Q: What does binary-encounter-Bethe (BEB) theory on Hartree-Fock orbitals with an ωB97M-V threshold give for gaseous ReOF4 (name: tetrafluorooxorhenium) (remark: not checked against measurements; Hartree-Fock's electronic state may differ from DFT's)?
A: The electron-impact ionization rate coefficient (Maxwellian electrons, kT = 2 eV) is 2.1e-17 m³/s, the electron-impact ionization rate coefficient (Maxwellian electrons, kT = 3 eV) is 2.7e-16 m³/s, the electron-impact ionization rate coefficient (Maxwellian electrons, kT = 5 eV) is 3.2e-15 m³/s and the electron-impact ionization rate coefficient (Maxwellian electrons, kT = 10 eV) is 2.9e-14 m³/s.

Q: What does transition-state theory on r²SCAN+rVV10 give for the reaction O-H* + Hf(MeCp)2Me2 → O-Hf(MeCp)2Me* + CH4 (Hf(MeCp)2Me2 = dimethylbis(methylcyclopentadienyl)hafnium) at a full inhibitor layer of (dimethylamino)trimethylsilane (bound by SiMe3(NMe2) + H* → SiC3H9* + C2H7N; 2.5 per nm²), less one molecule per cell, on amorphous HfO2 with 6.7 OH per nm² (1.19 nm² cell, gas at 10 Pa) (remark: not checked against measurements; one patch of a glass that a learned potential made; other bonds change too; with estimated vibrations)?
A: The log10 of the reverse rate constant in s⁻¹ (250 °C) is -16.6, the Arrhenius activation energy of desorption of the gaseous product (250 °C) is 0.06 eV, the log10 of the prefactor of desorption of the gaseous product in s⁻¹ (250 °C) is 12.9 and the log10 of the rate constant of desorption of the gaseous product in s⁻¹ (250 °C) is 12.4.

Task: estimate the HISS result for the N_{O} defect in beta-Ga2O3 (3-fold Ga-coordinated O site, mean distance 1.87 Å, total magnetic moment 1 μB for q = 0 and 0 μB for q = -1, metastable configuration for q = -1) (remark: the host also self-traps holes; such values missed their lab check).
Answer: vertical emission energy if radiative (hole capture at charge -1) 2.53 eV and vertical photoionization energy (hole release from charge 0) 4.91 eV

Q: What does CCSD(T)//ωB97X-D3(BJ) give for the gas-phase dissociative ionization e⁻ + SiCl(NHMe) → Si(NHMe)⁺ + Cl + 2 e⁻ (remark: not checked against measurements)?
A: The thermochemical threshold energy at 0 K is 11.10 eV.

Q: What does DLPNO-CCSD(T)/CBS//B3LYP-D4 plus ωB97M-V/SMD solvation give for the aqueous cleavage of the B-O bond of B(OH)2-OPO(OH)2 (a cluster model of borophosphosilicate glass) by F⁻ (3 extra explicit H2O, [etchant] = 1 M, associative pathway) (remark: this method missed its lab check; the change with temperature is unreliable)?
A: The log10 of the Eyring rate per bond in s⁻¹ (80 °C, 1 mol/L of etchant) is 8.1.

Task: estimate the r2SCAN meta-GGA result for an O atom (bonded to 2 Ga and 1 Zn at 1.83 to 2.07 Å) in reduced-density amorphous InGaZnO4 (ρ = 4.75 g cm⁻³) (defect-free, melt-quenched sample 5) (remark: such values missed their lab check; a learned potential made the glass; the sign means little, as η is near 1).
Answer: quadrupole coupling C_Q of ¹⁷O -5.21 MHz and field-gradient asymmetry η 0.94

Q: What does r²SCAN+rVV10 give for one CO2 molecule in amorphous Si4O5N2 (at one cell's lowest site, centred 2.7 Å from the nearest atom of the undisturbed glass, closest contact C to O 2.74 Å, at rest) (remark: a learned potential made the glass; for the intact gas, which may also react with the glass)?
A: The Bader charge of the molecule is -0.03 e, the longest bond length in the molecule is 1.174 Å, the largest displacement of an atom of the glass is 0.05 Å and the strain energy of the glass is 0.03 eV.

Task: estimate the r²SCAN ΔSCF on r²SCAN+rVV10 geometries result for a Cl atom (bonded to S; one of 2 alike) of intact adsorbed SOCl2 on uncovered (111) face of rhodium (θ = 1.01 nm⁻²) (remark: at best metastable, as a reacted form is lower).
Answer: core-level Cl 2p3/2 binding energy (from the Fermi level, calibrated to one measured line) 197.55 eV

Q: What does PBE0-D3(BJ)//ωB97X-D3(BJ) give for the gas-phase ion-pair process e⁻ + GeH3(SH) → GeH3⁺ + SH⁻ + e⁻ (remark: not checked against measurements)?
A: The thermochemical threshold energy at 0 K is 9.09 eV.

Q: What does r2SCAN meta-GGA give for an O atom (bonded to 2 Ga and 1 Zn at 1.82 to 2.12 Å) in amorphous gallium zinc oxide with an atomic Ga:Zn ratio of 5:1 (defect-free, melt-quenched sample 1) (remark: such values missed their lab check; a learned potential made the glass)?
A: The quadrupole coupling C_Q of ¹⁷O is 5.27 MHz and the field-gradient asymmetry η is 0.64.

Q: What does DD-r²SCAN give for a vacancy of Mo in 2H-MoS2 (P63/mmc) (net spin 0 μB at charge 0 and 1 μB at charge -1) (remark: the spin is unsure; may be a broken-symmetry spin state; such barriers missed their lab check, and real ones can be far lower)?
A: The Marcus capture barrier (hole capture at charge -1) is 0.30 eV.

Task: estimate the optB88-vdW//r²SCAN+rVV10 result for the reaction [C5H7O2]* + Mo(NMe2)4 → NMe2* + [C5H7O2]Mo(NMe2)3* (Mo(NMe2)4 = tetrakis(dimethylamido)molybdenum) at a full inhibitor layer of acetylacetone (enol) (bound by Hacac → C5H7O2* + ½ H2; 3.3 per nm²) on clean (110) facet of Mo (simulation cell cross-section 1.54 nm²) (remark: not checked against measurements; from a constrained structure, not a true saddle).
Answer: transition-state energy (relative to the separated reactants) 3.84 eV and activation barrier (from the adsorbed state) 4.74 eV

Task: estimate the r2SCAN meta-GGA result for V_{C}-B_{Si} in 4H-SiC (4H host, complex of charge +1 spanning the C site (4 Si atoms 1.88–1.90 Å away) and the Si site (4 C atoms 1.89–1.90 Å away)) (remark: the vacancy's electrons may be shared out unevenly).
Answer: Bader charge of C (mean over 3 atoms 2.1 Å from the defect's centre) -2.62 e, Bader charge of Si (mean over 3 atoms 2.6 Å from the defect's centre) 2.17 e, Bader charge of C (mean over 6 atoms 3.3 Å from the defect's centre) -2.69 e and Bader charge of Si (mean over 3 atoms 3.7 Å from the defect's centre) 2.72 e

Task: estimate the r²SCAN+rVV10 result for cation-codoped polar orthorhombic HfO2 containing Ba (6.25% of cation sites) and Mo (6.25% of cation sites) (fully relaxed, single Hf28Ba2Mo2O64 SQS).
Answer: mean Born effective charge of Ba 2.92 e, mean Born effective charge of Hf 5.27 e, mean Born effective charge of Mo 6.26 e and mean Born effective charge of O -2.59 e

Q: What does r2SCAN meta-GGA give for WSi2 (I4/mmm) (C11b crystal, stretched in the [110] direction, cell otherwise free to relax)?
A: The Young's modulus (at small strain) is 484 GPa.

Q: What does rev-vdW-DF2 give for pseudomorphic Au on V(100) (remark: the same calculation in r2SCAN+rVV10 missed its lab check on wetting)?
A: The energy per atom to add monolayer 1 from the unstrained bulk metal (negative if it wets) is -0.98 eV, the energy per atom to add monolayer 2 from the unstrained bulk metal is -0.08 eV, the energy per atom to add monolayer 3 from the unstrained bulk metal is 0.06 eV, the change in surface energy from the first monolayer, against the bulk metal is -1.78 J/m², the binding energy per atom of the first monolayer against free atoms (positive if bound) is 4.35 eV and the energy per atom to bury the first monolayer under the substrate's top layer is 1.32 eV.